Simulation summary

HSE06 run on Cr2(TeO3)3 (P63/m) finished: calculated energy band gap = 4.4 eV
r²SCAN run on Ni8GaSi15 (F-43m) finished: magnetic moment per atom = 0.0 μ_B/atom